DFT results

[DFT (r2SCAN)] Cs4CdPb3Br12 (space group Im-3m) (remark: doubtful: the cell and its end members may not have kept one structure): alloy formation enthalpy from the Pm3̄m parent compounds CsPbBr₃ and CsCdBr₃ = 3.779 meV/atom